Simulation summary

A freestanding sheet of rhombohedral InSbTe3 (space group R3m) (3 layers thick) was studied in vdW-DF2 (remark: doubtful), where its work function equals 5.29 eV.
Within DFT (PBE), a (110)-oriented cubic CuInAl surface (space group F-43m) (film thickness 10.8 Å) is found to have a work function of 4.36 eV.